Simulation summary

Task: estimate the r2SCAN result for Ba₂Ca₂Au₄As₃P (space group Cm) (pressurized to 3 GPa) (remark: without LO-TO splitting).
Answer: top optical phonon 280 cm-1